Calculated properties

## Sr2Ca2SiGe (Pmn21)
DFT (PBE) results
electron effective mass: 0.19 m_e

## Ta<sub>2</sub>O<sub>5</sub> (0 1 0) (Cmmm), thickness t = 13.0 Å
DFT (PBE) results
electron affinity: 4.45 eV
experiment: Ta2O5 (phase not stated): electron affinity = 3.3 eV

## WMn2B4 (Immm), (010) surface, 7.7 Å film
DFT (PBEsol) results
electron work function: 5.08 eV

## Si<sub>4</sub>GeC<sub>3</sub> (P-43m), neutral antisite silicon on the carbon sublattice (Si<sub>C</sub>), pure-element reservoirs, 32-atom supercell
RPBE results
remark: doubtful: it includes the strain energy of another functional's geometry
energy of formation: 1.11 eV

## ordered In0.25Ga0.25Al0.5N (11-20) surface (No. 156), thickness t = 4.9 Å
HSE06@PBE results
electron affinity: 4.05 eV

## TiSiO4 (P2/c)
SevenNet-0 (machine-learned potential) results
bulk modulus K: 205 GPa

## CdZn<sub>4</sub>O<sub>5</sub> (Cm)
DFT (LDA) results
theoretical E<sub>gap</sub> (HOMO-LUMO): 0.176 eV

## TaNbWSe<sub>5</sub>S (Cm)
PBE+D3(BJ) results
mean atomic volume: 20.3 A^3/atom

## YSc2InN4 (P4mm), neutral N vacancy (next to 1 In, 1 Sc and 4 Y), 32-atom cell, from the pure elements
MACE-MPA-0+D3(BJ) (machine-learned potential) results
energy of formation: 2.81 eV

## SnReS<sub>4</sub> (P-6m2), selenium-on-sulfur substitution (Se<sub>S</sub>) (next to 3 Re), on 1 of 16 sublattice sites
SevenNet-0 (machine-learned potential) results
remark: doubtful: it includes the strain energy of another functional's geometry
ΔE<sub>sub</sub>: -0.15 eV

## In<sub>5</sub>GaN<sub>6</sub> (P3m1), zinc-on-indium substitution (Zn<sub>In</sub>) (site 2 of 5), on 1 of 15 sublattice sites
DFT (PBEsol) results
theoretical E<sub>gap</sub> (HOMO-LUMO): 0.000 eV

## HfZrO<sub>4</sub> (Pc), nitrogen-on-oxygen substitution (N<sub>O</sub>) (site 4 of 4), on 1 of 16 sublattice sites
DFT (PBEsol) results
ΔE<sub>sub</sub>: 5.50 eV